AgFO$_2$Te (P2$_1$/m) by r2SCAN+rVV10 => effective mass of holes in the b direction 2.5 m_e, m$_h$* along a 4.7 m_e
TeBr2 (P1) by r2SCAN+rVV10 => m$_h$* (8° from a*) 0.80 m_e, hole mass m$_h$ at 8 degrees from [011] 2.1 m_e, hole mass m$_h$ at 15 degrees from [01$\bar{1}$] 2.8 m_e
Br$_2$Cl$_3$Np (Imm2) by r2SCAN+rVV10 => effective mass of holes in the b direction 4.8 m_e, m$_h$* along a 22 m_e
Al$_2$MoO$_9$Sr$_3$ (P$\bar{3}$m1) by DFT-r2SCAN => m$_h$ (∥ ab) 1.2 m_e, hole effective mass along the c axis 6.6 m_e
Sr2PaO4 (Pbam) by DFT-r2SCAN => hole effective mass along the c axis 30 m_e, m$_h$* along a 38 m_e
AcCs$_3$O$_8$Sb$_2$ (P$\bar{3}$m1) by DFT-r2SCAN => m$_h$ (∥ ab) 8.0 m_e, hole effective mass along the c axis 7.5 m_e
AlLa$_2$N$_3$ (C2/c) by DFT-r2SCAN => hole mass 19° off the ab-plane normal 0.89 m_e, hole mass 19° off the a-axis 1.7 m_e, effective mass of holes in the b direction 1.8 m_e
K$_2$O$_7$P$_2$Zn (P4$_2$/mnm) by DFT-r2SCAN => m$_h$ (∥ ab) 3.8 m_e, hole effective mass along the c axis 3.3 m_e